{"compound": "Si dangling bond with one Ge, one O and one Si neighbour near the interface of HfO2/SiO2 on (001)-oriented Si0.5Ge0.5 strained to Si", "system": "0.4 Å into the Si0.5Ge0.5 from interface 4, the lower (001) face of Si0.5Ge0.5 against SiO2, total charge 0, reaction: Si-H + HF → Si-F + H2", "method": "RPBE", "remark": "one path at one site in one model; not checked against measurements", "initial state (IS) energy with the noninteracting neutral passivated defect and HF gas molecule as the reference [eV]": -0.14, "energy at the top of the reaction barrier, taking the isolated uncharged passivated site plus HF in vacuum as zero [eV]": 1.32, "FS energy vs. lone neutral passivated center and HF(g) [eV]": -1.04, "reaction energy from isolated reactants to isolated products [eV]": -1.13}